S atom adsorption on the (111) surface of Pt [Fm3̄m] (non-reconstructed (332) vicinal, 12.8 Å terraces between close-packed type-B steps with triangular microfacets, S occupying fcc hollows at the step, each binding 2 terrace and 1 step-bottom Pt, S–S spacing 8.3 Å along the step) was studied in DFT (PBEsol) (remark: not checked against measurements; on a coarse k-mesh; may be a saddle), where its energy above its best site at the step equals 0.50 eV. O atom adsorption on the (111) surface of Rh [Fm3̄m] (unreconstructed, with the A step (close-packed, with a square microfacet), on the vicinal (557) surface with terraces 13.1 Å wide, one O per 8.0 Å of step, with O at the step, in an fcc hollow, bonded to 2 Rh of the terrace and 1 Rh of the step's edge) was studied in DFT (PBEsol) (remark: not checked against measurements; on a coarse k-mesh; may be a saddle), where its energy above its best site at the step equals 0.30 eV. H atom adsorption on the (111) surface of Cu [Fm3̄m] (non-reconstructed (332) vicinal, 11.7 Å terraces between close-packed type-B steps with triangular microfacets, H occupying fcc hollows at the step, each binding 2 terrace and 1 step-bottom Cu, H–H spacing 7.6 Å along the step) was studied in DFT (PBEsol) (remark: not checked against measurements; on a coarse k-mesh; may be a saddle), where its energy above its best site at the step equals 0.19 eV. Within DFT (PBEsol), adsorbed atomic H on the (0001) surface of Ru [P63/mmc] (unreconstructed, with the B step (close-packed, with a triangular microfacet), on the vicinal (01-19) surface with terraces 10.5 Å wide on average, between A and B steps in turn, one H per 8.1 Å of step, with H at the step, bonded to 2 Ru of the step's edge and 1 Ru of the step's foot) (remark: not checked against measurements; on a coarse k-mesh; may be a saddle) is found to have an energy above its best site at the step of 0.22 eV.